Computed values

According to MACE-MPA-0 (machine-learned potential), V$_3$Zr$_3$C$_2$N$_4$ (P3m1) has a lowest optical phonon frequency at Γ (imaginary shown as negative) of 80.72 1/cm.

At the DFT-PBEsol level, LiK$_2$As (R3m) shows a ρ$_{calc}$ of 2.221 g cm⁻³, a mean NN distance of 3.047 Å, a cell parameter a of 4.835 Å and a mean As-site bond distance (CN = 3) of 2.791 Å.